Simulation summary

crystal; space group; case; method; remark; result
HfMoN2; P-3m1; under biaxial strain of -3% in the (10-10) plane, other dimensions fixed; PW91; doubtful; Fermi velocity averaged over the Fermi surface 3.464 10⁵ m/s
Mo2S3Se; -; sheet, -1.2% biaxial strain in its plane; LDA; doubtful; E_vac − E_VBM 6.24 eV
InLiO; P-42m; -; PBEsol; -; softest optical mode frequency at q = 0 (negative if unstable) -185.9 cm^-1
Y2GaAlN4; P2/m; -; LDA; -; volume per atom 11.3 A^3/atom
epsilon-InSe; -; under biaxial strain of -2% in the (0001) plane; PBE+D3(BJ); -; "energy difference ΔE with respect to the unstrained lattice 6.519 meV atom⁻¹; mean in-plane stress (negative in compression) -1.672 GPa"
SnTiO3; Imma; -; HSE06; -; calculated min. direct gap 1.542 eV
1T-PdTe2; -; under +3.38% shear between [1-100] and [0001]; WC; -; "DOS near EF (about ±0.2 eV) 0.481 states/eV per atom; energy difference ΔE with respect to the unstrained lattice 1.953 meV atom⁻¹; τ 0.890 GPa"
SrFe2HfO6; R3; -; optB88-vdW; doubtful; hole effective mass (harmonic mean over directions) 2.880 mₑ
NbW2MoS8; P3m1; pressure: 4 GPa; PBE+D3(BJ); -; volume per atom 16.6 A^3/atom
C15 ZrMo2; Fd-3m; under biaxial strain of +0.8% in the (001) plane; r2SCAN; -; "DOS near EF (about ±0.2 eV) 0.519 states/eV per atom; energy difference ΔE with respect to the unstrained lattice 1.822 meV atom⁻¹; mean in-plane stress (negative in compression) 1.903 GPa"
Hf4AuAgAl6; C2/m; -2% biaxial strain in the (001) plane; PBEsol; doubtful: the average over energy may be far from the value at the Fermi level itself, and can even change the other way; DOS near EF (about ±0.4 eV) 0.651 states/eV per atom
LaMg2Al3; P6/mmm; -; PBE; doubtful: it includes the strain energy of another functional's geometry; enthalpy of formation -0.19 eV/atom